Calculated properties

## Ta3BeB3 in Imm2
r²SCAN results
mean atomic volume: 11 Å³/atom

## AlLiGeS₄ in I4̄
derived from r²SCAN and from AFQMC on cohesion (with the RPA's size correction) results
cohesive energy density (CED) by auxiliary-field QMC: 0.1903 eV/Å³

## lanthanum manganese phosphide LaMn₂P₂ in I4/mmm
revTPSS results
remark: the magnetic order is undecided
net magnetization: 0.7 Bohr magnetons per atom

## L21 AlVCo₂
r²SCAN results
ΔE_f: -0.4 eV per atom